According to PBE+D3, a neutral Cu vacancy (V_Cu) in La₂AgCuSb₄ (P4̄m2) (32-atom supercell) has a DOS near EF (about ±0.4 eV) of 0.330 states/eV per atom.